Simulation summary

Task: estimate the r2SCAN-D4/SMD//B3LYP-D4 result for the aqueous oxidation of the Si-Si bond of SiF-Si across the dimer of a nine-atom cage cut from Si(100) and capped with H (a cluster model of silicon) by H2O2 (3 further explicit waters, etchant at 1 mol/L, multistep oxidation) (remark: this method missed its lab check).
Answer: Gibbs free energy of activation ΔG‡ at 25 °C for the greatest climb from the reactants or any previously reached minimum 49.9 kJ mol⁻¹ and common logarithm of the transition-state theory (TST) rate per bond per second in 1 molar etchant at 25 °C 4.1

Q: What does PBEsol on r2SCAN geometries give for an extra Mo atom in amorphous Ti37Al27C36 (relaxed from the largest voids, mean over sites) (remark: not checked against measurements; a learned potential made the glass)?
A: The E_sol vs. bulk Mo is 0.09 eV.

Q: What does r²SCAN give for F on O's site next to Li on Zn's site in InGaZnO4 (space group P2/m) (Ga and Zn ordered in rows, charge 0, on the O site with 1 Zn at 1.98 Å and 3 In at 2.15 to 2.17 Å) (remark: such values missed their lab check)?
A: The O 1s core-electron binding energy shift ΔCEBE referenced to defect-free bulk (initial-state model, mean of 3 atoms at a distance of 2.3 Å from the defect centre) is -0.57 eV, the O 1s binding energy shift relative to defect-free bulk in the initial-state approximation (single atom 3.2 Å from the defect centre) is -0.41 eV, the O 1s binding energy shift relative to defect-free bulk in the initial-state approximation (single atom 3.6 Å from the defect centre) is 0.32 eV and the O 1s core-electron binding energy shift ΔCEBE referenced to defect-free bulk (initial-state model, mean of 2 atoms at a distance of 3.7 Å from the defect centre) is 0.27 eV.

Task: estimate the transition-state theory on HSE06-D3(BJ)//r2SCAN+rVV10 with a ωB97M-V cluster correction result for the etch step (*O)3ZrF + HCl(g) → (*O)2ZrClF···*OH (HCl adding across the Zr-O back bond; Zr in place of the reacting Si atom) on α-cristobalite SiO2(101) surface with 4.9 single silanols/nm² (periodic slab with a lateral area of 1.63 nm²) (remark: r2SCAN+rVV10 missed its lab check on barriers; a lower adsorbed state, with the proton already passed, may exist).
Answer: decadic logarithm of the barrier-crossing rate constant in s⁻¹ from the adsorbed state at 25 °C 6.6, decadic logarithm of the barrier-crossing rate constant in s⁻¹ from the adsorbed state at 250 °C 9.0 and decadic logarithm of the barrier-crossing rate constant in s⁻¹ from the adsorbed state at 600 °C 10.2

Q: What does HSE give for Hf on Al's site in Al7BN8 (space group Cm) (an ordered alloy, on the 4b site with 4 N neighbours at a mean 1.90 Å, with the pure elements as reservoirs) (remark: a hybrid suits this metal reservoir poorly; not checked against measurements)?
A: The formation energy E_f of the defect with charge -3 for a Fermi level at the top of the valence band is 15.84 eV.

Task: estimate the ωB97M-V//ωB97X-D3(BJ) result for dissociative ionization of gaseous C2H5I into CH2ICH2 + H⁺ + 2 e⁻ by electron impact (parent molecule: iodoethane).
Answer: Eth (thermochemical, 0 K) 17.53 eV

Task: estimate the r2SCAN+rVV10 result for GaMe3 adsorbed on fluorinated wurtzite ZnO(10-10), with 11.9 F per nm² (molecular adsorption, coverage 0.75 nm⁻²) (remark: partly dissociated, with a bond stretched by over 18%; the surface is metastable, as it has a lower form; at best metastable, as a reacted form is lower in r2SCAN+rVV10; a bond of the surface opens).
Answer: surface distortion energy 1.58 eV, distortion energy of the adsorbate, E_dist,ads 1.75 eV, interaction energy of the deformed adsorbate and surface -4.40 eV and ΔEc,nl on adsorption (nonlocal dispersion term) -0.28 eV

Task: estimate the r²SCAN result for a freestanding (0001) thin film (t = 2.99 nm) of Ru (ruthenium) (space group P63/mmc) (14 ML, T = 300 K, I ∥ [11-20], atomic-sphere projection).
Answer: relative surface-state contribution to the ballistic conductance (states with over 75% weight within 5 Å of the surface) 9 %